Computed values

DFT-PBEsol predicts that Zn-doped, O-deficient tetragonal ZrO2 (P42/nmc) with Zn on 9.38% of cation sites and compensating vacancies on 4.69% of O sites (0 GPa, Zr29Zn3O61 quasirandom supercell, single configuration) (remark: not checked against measurements; the tetragonal cell is distorted, and is tetragonal only on average) has a calculated E_gap (counting any defect levels) of 3.5 eV.
r2SCAN+rVV10 gives the reaction Si-CH3 + HBr → Si-Br + CH4 of one molecule with one Si-CH3 bond in amorphous carbon-doped silicon oxide (SiCOH) with a methyl/Si molar ratio of two thirds (represented by Si27C18O45H54) (one site picked for a low-lying product, d(Si–C) = 1.85 Å, attacked Si bound to 3 O + 1 C, leaving C to 3 H + 1 Si, ∠Si–C–X = 111°, 111°, 111°) (remark: the glass is a bond-switching model) a calculated Eg (Γ point, unreacted cell without the molecule) of 6.23 eV, a calculated supercell band gap at Γ with the unreacted molecule nearby of 5.91 eV, a calculated transition-state band gap at Γ of 3.25 eV and a calculated cell bandgap at the Γ point after the reaction of 6.18 eV.
optB88-vdW//rev-vdW-DF2 predicts that MoF6 (g) + 3 HCOOH (g) = Mo (s) + 3 CO2 (g) + 6 HF (g) (remark: this method missed its lab check, putting depositions too far uphill) has a reaction energy (electronic) of 1.77 eV, a Gibbs free energy change at 200 °C for gaseous reactants and products each at 1 bar of -1.57 eV, a Gibbs free energy change at 300 °C for gaseous reactants and products each at 1 bar of -2.22 eV and a Gibbs free energy change at 400 °C for gaseous reactants and products each at 1 bar of -2.88 eV.
DFT-HSE06 gives Ca on Ga's site in wurtzite GaN (P63mc) (charge -1) a radial distance R of the 3 nearest N atoms from Ca of 2.19 angstrom, a Ca–N bond-stretching stiffness for each of the 3 N atoms closest to Ca of 8.7 eV/Å², a distance between Ca and its 4th closest N neighbour of 2.23 angstrom and a bond-stretching force constant k between Ca and its 4th closest N atom of 7.3 eV/Å².
PBE0-D3(BJ)//ωB97X-D3(BJ) gives gaseous SiH2(NSi2H6) (name: (disilylamido)dihydridosilicon) (remark: not checked against measurements) an IE_v of 7.80 eV, an AIE of 6.70 eV, an E(neutral) − E(anion) with both at the neutral equilibrium geometry of 0.77 eV, an AEA of 1.64 eV and an anion VDE of 2.43 eV.
r2SCAN-D4//ωB97X-D3(BJ) predicts that the gas-phase dissociative ionization e⁻ + Si(OMe)3(StBu) → Si(OMe)2(StBu) + OCH3⁺ (rearranged) + 2 e⁻ (remark: not checked against measurements) has a thermochemical threshold at 0 K of 12.25 eV.
DD-RSH-CAM + a hydrogenic model with r2SCAN's band mass gives a Li_i center in beta-MoSi2 (remark: an unsure finite-size correction; a lower state may be missing; this method missed its lab check) a donor level (+/0) above Ev of 0.36 eV and a donor level (+/0) below Ec of 0.00 eV.
r2SCAN+rVV10 gives a vacuum-separated ZrO2 (100) slab containing 6 cation layers and constructed from the monoclinic structure (space group P21/c) (εxx = εyy = -1.5%, clean slab) (remark: not checked against measurements) an in-plane stress along the 5.16 Å cell edge in the bulk crystal at the same strain (tensile positive) of -6.88 GPa, a σyy of the identically strained bulk (in-plane y ⊥ 5.16 Å lattice vector, tensile > 0) of -4.24 GPa, a magnitude of the in-plane shear component of the bulk stress tensor at the same strain (x along the 5.16 Å cell vector) of 0.01 GPa, a surface stress component parallel to the 5.16 Å lattice vector (positive = tensile) of 1.42 N/m, a surface stress component perpendicular to the 5.16 Å axis (positive in tension) of -1.03 N/m and a surface shear stress magnitude along the 5.16 Å cell vector of 0.00 N/m.
DFT-r2SCAN predicts that w-AlN:B with B at 16.7% of cation sites (uniform switching path through layered-hexagonal, (0001) film, ε_biax = -2%, one quasirandom Al40B8N48 cell) has a Psp (half the switching charge along c) of 151.0 μC cm⁻².
HSE06 on r2SCAN geometries predicts that 4H-SiC (P63mc) with N on 2.08% of the Si sites (1.0×10²¹ cm⁻³) (periodic array of neutral dopants, site beside 4 C (hexagonal), at the undoped r2SCAN lattice, site symmetry 3m, no spin-orbit coupling) (remark: not checked against measurements; another form is close in energy, and other methods may prefer it) has a VBM shift upon doping, with host-core alignment of -0.015 eV, an unfolded spectral weight of the valence band maximum of 97 %, a projection of the VBM state onto N of 0.3 %, an energy of the minority-spin valence band edge relative to the majority-spin edge of 0.013 eV, a change in CBM energy due to doping, with the host atom cores as reference of 0.060 eV and an unfolded spectral weight of the conduction band minimum of 96 %.
PBEsol ΔSCF on r2SCAN geometries predicts that Hf on Sn's site in rutile SnO2 (P42/mnm) (charge 0, atom: Sn with 6 O at 2.05 to 2.07 Å, 3.7 Å from the defect) (remark: such values missed their lab check, which had only other elements) has a Sn 3d BE shift vs. pristine crystal of -0.01 eV.
LAK on r2SCAN geometries predicts that an O atom (bonded to 3 In and 1 Ga; 3.11 Å from the defect) at an O vacancy (charge 0; the missing O was bonded to 1 In, 1 Ga and 2 Zn; nearest metals Zn at 1.6 Å, Ga at 1.8 Å, Zn at 1.8 Å, In at 2.9 Å and Zn at 3.4 Å) in amorphous In-Ga-Zn oxide (In:Ga:Zn = 2:1:2) (remark: such values missed their lab check; a learned potential made the glass) has a C_Q (e²qQ/h) of ¹⁷O of 2.43 MHz.